First-principles data

Al monomer on bare RuAl(110) by transition-state theory on RPBE with rev-vdW-DF2's prefactor (remark: the same calculation in r2SCAN+rVV10 missed its lab check on barriers) => rate per path of hopping in the second easiest direction (25 °C) 0.0056 s⁻¹, rate per path of hopping in the second easiest direction (100 °C) 6.2 s⁻¹, rate per path of hopping in the second easiest direction (250 °C) 18000 s⁻¹, rate per path of hopping in the second easiest direction (400 °C) 1.6e+06 s⁻¹
interstitial O in amorphous InGaZnO4 of low density (5.53 g/cm³), at a site where it rests at charge 0 as a peroxide ion, with O bonded to Ga at 1.86 Å, and O bonded to Zn at 2.12 Å, Zn at 2.14 Å, In at 2.22 Å by r2SCAN (remark: a learned potential made the glass; not checked against measurements, and a related check on crystals missed; a single hole may be bound too weakly; one site in one model) => effective correlation energy U -0.53 eV
Si(100)-(2×1), with one H on each dimer atom, carrying the product of MoO2Br2 → MoOBr2(H)* + O* (with what it took from the surface in brackets), H2 adsorbed, 1.18 nm² of surface per supercell by transition-state theory on HSE06-D3(BJ)//r²SCAN+rVV10 (remark: not checked against measurements) => log10 of the rate constant of molecular desorption in s⁻¹ (150 °C) 12.1, log10 of the rate constant of molecular desorption in s⁻¹ (250 °C) 12.1, log10 of the rate constant of molecular desorption in s⁻¹ (350 °C) 12.1, log10 of the rate constant of molecular desorption in s⁻¹ (450 °C) 12.1
regular Hf-O bond near the a-HfO2/a-InGa3Zn2O8 interface, 3.0 Å into the amorphous HfO2 from interface 1, total charge 0, reaction: Hf-O + H2 → Hf-H + H-O by r²SCAN+rVV10 (remark: one path at one site in one model; not checked against measurements) => energy of the transition state relative to the neutral site alone and H2 in the gas 1.53 eV
vacant O site with 2 hydrogen atoms introduced, located close to where amorphous Al2O3 meets the (001) face of bixbyite In2O3, in the bixbyite In2O3 region, d = 4.7 Å from interface 1 by r2SCAN (remark: one site in one model; the passivant doesn't stay bonded at the defect; not checked against measurements) => binding energy (positive if bound) relative to 2 free H atoms (Fermi level at the VBM of bixbyite In2O3) 7.64 eV, binding energy (positive if bound) relative to 2 free H atoms (Fermi level at mid-gap of bixbyite In2O3) 5.98 eV
monoclinic HfO2 [P2_1/c, No. 14], point defect Ir_i, net magnetization 1 μB (q = 0), 0 μB (q = -1), metastable geometry for q = -1 by DD-r²SCAN (remark: one charge is never the lowest (negative U)) => transition level above valence band (0/-1) 4.53 eV, transition level below conduction band (0/-1) 2.05 eV
Cl at the (10-13)[1-210] symmetric tilt grain boundary in hcp Ru, one solute atom per 0.67 nm² by PBEsol (remark: only its sign in r2SCAN was checked against measurements) => Rice-Wang change in the work of separation per solute atom (negative if embrittling) (solute at its most stable site on either fracture surface) -4.93 eV
gas-phase reaction Co(CO)2(NO)(NMe3) → Co(CO)(NO)(NMe3) + CO by PBE0-D3(BJ) (remark: this method missed its lab check; the functionals disagree widely) => bond dissociation enthalpy at 298 K 129.1 kJ/mol, reaction entropy at 298 K and 1 bar 167 J/(mol K)
N_O in amorphous In-Ga-Zn-O (In:Ga:Zn = 2:1:1), O site, original bond lengths 1.94 Å (Zn) and 2.12, 2.14, 2.19 Å (In) by DD-PBE0 (remark: a learned potential made the glass; not checked against measurements, and a related check on crystals missed; one site in one model) => reaction energy of filling the O vacancy (negative if favourable) (from ½N2, charge 0 when empty and -1 when filled, Fermi level at the conduction band minimum) -0.10 eV, reaction energy of filling the O vacancy (negative if favourable) (from ½N2, charge +2 when empty and -1 when filled, Fermi level at the conduction band minimum) -1.10 eV
polar orthorhombic HfO2 (space group Pca2_1) with 6.25% of the cations replaced by Y and 6.25% by Nb, cell relaxed to zero stress, single Hf28Y2Nb2O64 SQS, all units switched together via the tetragonal structure by r2SCAN (remark: not checked against measurements) => switching barrier 63.7 meV per formula unit, energy of the reversed state relative to the start, with the dopants left in place -3.0 meV per formula unit, spontaneous polarization (half the charge switched along c) 51.6 μC/cm²
gas-phase dissociative ionization e⁻ + SnMe(NH2)2 → Sn(NH2)2 + CH3⁺ + 2 e⁻ by PBE0-D3(BJ)//ωB97X-D3(BJ) (remark: not checked against measurements) => thermochemical threshold energy at 0 K 10.90 eV
non-crystalline In–Ga–Zn oxide with [In]:[Ga]:[Zn] = 3:1:1, In atom (neighbours O at 2.06, 2.10, 2.11, 2.12 and 2.24 Å; nearest metal In at 3.19 Å; 2.28 Å from the defect) at an O vacancy (charge +1; the missing O was bonded to 4 In; nearest metals In at 2.2 Å, In at 2.2 Å, In at 2.3 Å, In at 2.3 Å and Ga at 3.8 Å) by LAK on r²SCAN geometries (remark: a learned potential made the glass; it may ionize in a larger cell; this form is never the stable one in HSE06) => net s spin on the atom (in its PAW sphere) 0.002 electrons, net p spin on the atom (in its PAW sphere) 0.000 electrons, net d spin on the atom (in its PAW sphere) 0.002 electrons
Ga2O3 with an amorphous structure, O atom (bonded to 3 Ga; 3.45 Å from the defect) at interstitial H (charge +1; as a hydroxyl; nearest metals Ga at 2.4 Å, Ga at 2.5 Å, Ga at 2.6 Å, Ga at 2.6 Å and Ga at 2.7 Å) by HSE06 on r²SCAN geometries (remark: such values missed their lab check; a learned potential made the glass) => quadrupole coupling C_Q of ¹⁷O 6.74 MHz
coherently strained In0.5Al0.5As on In0.5Ga0.5As(001), interface ID: 1 by r2SCAN (remark: the alloy is an ordered stand-in; the same calculation in HSE06 missed its lab check) => valence band offset (VBM of In0.5Ga0.5As less that of In0.5Al0.5As) 0.22 eV
alpha-quartz SiO2, H_i–F_O complex, charge -1, spin 1/2, about C1 symmetry, nucleus: H with 2 Si at 1.63 to 1.82 Å, part of the defect, 1.82 Å from the atom with the most spin by HSE06 (remark: this charge is never the stable one) => isotropic ¹H hyperfine coupling a 401 MHz, axial ¹H hyperfine coupling b (A∥ = a + 2b) 3.08 MHz, net spin on the atom (in its Voronoi cell) 0.238 electrons, net s spin on the atom (in its PAW sphere) 0.103 electrons
YPd3S4 [Pm-3n, No. 223], DFT-r2SCAN optimised crystal structure by HSE06 => product ρλ of resistivity and mean free path (constant mean free path) 28.7 ×10⁻¹⁶ Ω m²